Calculated properties

Formula  Case  Method  Remark  Initial-state Si 2p binding-energy shift caused by the defect (one atom 1.5 Å from the defect's centre) [eV]  Initial-state O 1s binding-energy shift caused by the defect (one atom 2.3 Å from the defect's centre) [eV]  Initial-state O 1s binding-energy shift caused by the defect (one atom 2.5 Å from the defect's centre) [eV]  Initial-state Si 2p binding-energy shift caused by the defect (one atom 2.6 Å from the defect's centre) [eV]  Initial-state Si 2p binding-energy shift caused by the defect (one atom 2.9 Å from the defect's centre) [eV]  Initial-state Si 2p binding-energy shift caused by the defect (one atom 3.1 Å from the defect's centre, the lower in value of 2 sorts there) [eV]
SiO2 on (110) silicon  interstitial H (charge -1; 0.1 Å into the Si from the interface; nearest its centre are H at 0.0 Å, Si at 1.5 Å and O at 2.3 Å) in a stack  PBEsol on HSE06 geometries  atoms' shifts narrowly missed their lab check; one small model of the interface  -0.85  -1.07  -0.30  -0.82  -0.39  -0.46